[HSE06 + transition-state theory with a kT/h prefactor] an O vacancy near the interface of Si4O5N2 on Si(001), 1.9 Å into the amorphous Si4O5N2 from interface 1, total charge 0, reaction: among the atoms of Si-Si + H2O, a step that breaks Si-Si and O-H and forms Si-H and Si-H (remark: one path at one site in one model; a more direct path may be much lower; not checked against measurements): log10 kf (kf in s⁻¹, ZPE-corrected) at 125 °C = 2.4, log10 kf (kf in s⁻¹, ZPE-corrected) at 400 °C = 6.9, zero-point-corrected log10 of the reverse reaction rate in s⁻¹ at 125 °C = 5.1, zero-point-corrected log10 of the reverse reaction rate in s⁻¹ at 400 °C = 8.5
[RPBE + transition-state theory with a kT/h prefactor] SiO₂/Si₀.₇₅Ge₀.₂₅(001) strained to Si, Si dangling bond (backed by two Si and one Ge, a centre of the Pb family) near the interface, 0.9 Å into the Si0.75Ge0.25 from interface 1, total charge 0, reaction: Si-H → bare Si + H on a nearby anion (remark: one path at one site in one model; the same calculation in HSE06 missed its lab check): log10 kf (kf in s⁻¹, ZPE-corrected) at 125 °C = -8.6, log10 kf (kf in s⁻¹, ZPE-corrected) at 400 °C = 0.4
[HISS + transition-state theory with a kT/h prefactor] N DB with two Si back bonds near the Si₃N₄/GaN interfaces on the polar faces, 2.7 Å into the amorphous Si3N4 from interface 1, the Ga face, (0001), of GaN against Si3N4, total charge 0, reaction: N• + H2 → N-H + H (remark: one path at one site in one model; the bonds that change differ from those named; the released atom ends up bonded, not free; not checked against measurements): log10 kf (kf in s⁻¹, ZPE-corrected) at 125 °C = 5.5, log10 kf (kf in s⁻¹, ZPE-corrected) at 400 °C = 8.8, zero-point-corrected log10 of the reverse reaction rate in s⁻¹ at 125 °C = -13.4, zero-point-corrected log10 of the reverse reaction rate in s⁻¹ at 400 °C = -2.4
[r2SCAN + transition-state theory with a kT/h prefactor] unsaturated Si bond (backing atoms Ge, Ge, Si) in the vicinity of the boundary between HfO₂/SiO₂ and Si₀.₇₅Ge₀.₂₅(001) constrained to the Si in-plane lattice parameter, 0.6 Å into the Si0.75Ge0.25 from interface 4, the lower (001) face of Si0.75Ge0.25 against SiO2, total charge 0, reaction: Si-F + H2O → Si-OH + HF (remark: one path at one site in one model; not checked against measurements): log10 kf (kf in s⁻¹, ZPE-corrected) at 125 °C = -6.3, log10 kf (kf in s⁻¹, ZPE-corrected) at 400 °C = 1.8, zero-point-corrected log10 of the reverse reaction rate in s⁻¹ at 125 °C = -3.1, zero-point-corrected log10 of the reverse reaction rate in s⁻¹ at 400 °C = 3.7